First-principles data

| Crystal | Space group | System | Method | Remark | net μ$_{spin}$ per cell [μ_B] | Largest local spin magnetic moment μ$_{spin}$ [μ_B] |
|---|---|---|---|---|---|---|
| PbCdI4 | P3m1 | point defect V_I× (site 1 of 4), supercell size: 24 atoms | PBE+D3(BJ) | - | 1 | 0.133 |
| InScYN$_{3}$ | #44 | mercury substituting for indium (HgIn), under -1% of biaxial strain in the (100) plane, 1 in 5 | PBE | doubtful: the moment doesn't fit the electron count, so bands are partly filled on this k-mesh | 0.756 | 0.083 |
| TaFePb$_{2}$O$_{6}$ | #225 | neutral iron-on-tantalum antisite (FeTa), 40-atom cell | r2SCAN | not the ground state | 23 | 3.984 |
| ordered PbS$_{0.5}$Se$_{0.5}$ | #166 | phosphorus substituting for sulfur (PS), 25% P | HSE06 | doubtful | 0.000 | 0.000 |
| ordered AlP$_{0.5}$As$_{0.5}$ | #156 | neutral vacant arsenic site (VAs), 36-atom cell | r2SCAN | - | 1 | 0.061 |
| 3C-SiC | - | gallium substituting for silicon (GaSi), 1 in 16 | PBE | doubtful | 0.272 | 0.012 |
| LiPbOI | C2/m | neutral I interstitial, 24-atom cell | PW91 | - | 1 | 0.341 |
| PbSiAs2 | R3m | Al substituting for Si, under -1.5% of biaxial strain in the (0001) plane (on the ordered crystal's own axes), 1 in 7 | PBE+D3(BJ) | doubtful: the moment doesn't fit the electron count, so bands are partly filled on this k-mesh | 0.548 | 0.030 |
| 2-MnP4 | P-1 | Sn substituting for P (site 1 of 4), 1 in 24 | PBE | - | 0.920 | 0.268 |
| wurtzite CdTe | #186 | neutral vacant cadmium site (VCd), 36-atom cell | r2SCAN | doubtful: the moment doesn't fit the electron count, so bands are partly filled on this k-mesh | 0.500 | 0.059 |
| ordered MgS$_{0.8}$Se$_{0.2}$ | #119 | phosphorus substituting for sulfur (PS) (site 2 of 2), 25% P | PBEsol+D3(BJ) | doubtful | 0.333 | 0.176 |
| HfGe$_{5}$N$_{8}$ | #82 | neutral vacant nitrogen site (VN) (next to 2 Ge and 1 Hf), 28-atom cell | r2SCAN | - | 1 | 0.135 |
| SnMg$_{2}$SiN$_{4}$ | #82 | carbon substituting for nitrogen (CN), 1 in 16 | PBE | - | 0.999 | 0.336 |
| Sr2SnS4 | Ama2 | neutral Sr vacancy (8-fold site), 28-atom cell | r2SCAN | - | 2.001 | 0.169 |
| ordered Ga$_{0.5}$Al$_{0.5}$Sb | #115 | neutral antimony-on-aluminum antisite (SbAl), 32-atom cell | PBEsol | doubtful | 0.143 | 0.014 |
| TaAlO$_{4}$ | #12 | phosphorus substituting for oxygen (PO) (site 1 of 4), 1 in 24 | r2SCAN | - | 1 | 0.375 |